Computed values

[r²SCAN] ThCu2Si2 (space group I4/mmm, No. 139), Sr_Th center, 1 in 5: substitution energy = 0.81 eV